Computed values

| compound | space group | system | method | result |
|---|---|---|---|---|
| rhombohedral LiBa₂Sr₂CeCd₄As₇ | R3m | - | DFT-r2SCAN | calculated least direct gap 0.32 eV |
| trigonal Be₂AuAlO₄ | P3̄m1 | temperature: 300 | DFT-r2SCAN | lattice thermal conductivity in its best direction at 300 K by the Boltzmann equation in r2SCAN 71.84 W/(m K); mean lattice thermal conductivity with one isotope of each element at 300 K by the Boltzmann equation in r2SCAN 54.53 W/(m K); share of the heat-carrying phonons' scattering that is by four-phonon collisions at 300 K by the Boltzmann equation in r2SCAN 5.4 %; free path beyond which half of the heat is carried at 300 K by the Boltzmann equation in r2SCAN 37.0 nm; lattice thermal conductivity along a at 300 K by the Boltzmann equation in r2SCAN 71.84 W/(m K); lattice thermal conductivity along b at 300 K by the Boltzmann equation in r2SCAN 71.84 W/(m K) |
| ilmenite-type TiSnO₃ | R3̄ | - | r2SCAN+rVV10 | energy of formation -2.59 eV/atom |
| tetragonal RbAlTe₂ | I4/mcm | - | r2SCAN+rVV10 | energy of formation -0.96 eV/atom |
| tetragonal MgZn₇Pd₂O₁₀ | P4̄m2 | temperature: 300, grain: 20 | DFT-r2SCAN | lattice thermal conductivity in its best direction at 300 K by the Boltzmann equation in r2SCAN 27.60 W/(m K); mean lattice thermal conductivity with one isotope of each element at 300 K by the Boltzmann equation in r2SCAN 24.47 W/(m K); share of the heat-carrying phonons' scattering that is by four-phonon collisions at 300 K by the Boltzmann equation in r2SCAN 9.2 %; free path beyond which half of the heat is carried at 300 K by the Boltzmann equation in r2SCAN 54.4 nm; lattice thermal conductivity along a at 300 K by the Boltzmann equation in r2SCAN 27.60 W/(m K); lattice thermal conductivity along b at 300 K by the Boltzmann equation in r2SCAN 27.60 W/(m K) |
| cubic InPaO₃ | Pm3̄m | - | DFT-HSE06 | volume 16.6 Å³/atom |
| monoclinic Ag₂Ge₂Sb₂Se₅S | Pc | - | DFT-r2SCAN | density 5.62 g/cm³ |
| cubic boron arsenide | - | gap: HSE06, wavelength: 589, thickness: 500 | r2SCAN with independent particles and HSE06's gap | spread of the onset of absorption between polarisations 0.00 eV; absorption coefficient at 589 nm 0.00 per μm; limiting solar efficiency of a film 500 nm thick 0.0 %; electronic permittivity by independent particles 8.50 |
| trigonal AlSi₄As | P3m1 | - | DFT-HSE06 | least vertical distance from the electrons' band to the next, near its edge, in HSE06, up to 5 eV 0.23 eV |
| InSn4Sb7 | P-3m1 | - | r2SCAN+rVV10 | bulk modulus 58 GPa |
| Hf7TiO16 | P-1 | - | DFT-HSE06 | calculated band gap with spin-orbit coupling 4.66 eV; density 9.48 g/cm³; energy above competing phases 20 meV/atom |
| BaPbNbVO6 | F-43m | - | DFT-r2SCAN | energy of formation -2.67 eV/atom |
| MgGe3Te4 | R3m | - | DFT-HSE06 | calculated least direct gap 0.84 eV |
| monoclinic CaAlGeN₃ | Cc | - | r2SCAN+rVV10 | density 4.03 g/cm³; energy above competing phases -9 meV/atom; cohesive energy 5.22 eV/atom |
| tetragonal GaAl₃As₄ | P4̄m2 | - | DFT-r2SCAN | shear modulus 46 GPa; Young's modulus 114 GPa |
| tetragonal LiTiWO₄ | P4₁22 | - | r2SCAN+U | largest atomic moment 1.38 μB; magnetisation 0.00 T |